Formula, Space group, System, Method, Remark, Hole mass (harmonic mean over directions) [m_e]
rhombohedral AlBi2O6Sc, R3, -, DFT (PBEsol), doubtful, 1.706
CSi3O8, C2/m, -, DFT (PBE), -, 1.579
orthorhombic AlAs3Ga3P, Amm2, +0.8% uniaxial strain along [010], GLLB-SC, -, 0.166
BaSrO2, R-3m, "-4.5% biaxial strain in the (0001) plane, other dimensions held", DFT (PBE), doubtful, 0.978